crystal; case; method; remark; average distance from In to its bonded neighbors [Å]; shortest nearest-neighbour bond length at In sites [Å]; In-site ECoN; maximum displacement d_max of In from its ideal site [Å]; maximum displacement d_max of O from its ideal site [Å]
perovskite (SrZrO3)_8 cell with In occupying 1 and Nb occupying 1 of the Zr positions; lowest arrangement found, stress-free, space group P-1; r2SCAN+rVV10; not checked against measurements; 2.148; 2.118; 5.9; 0.00; 0.46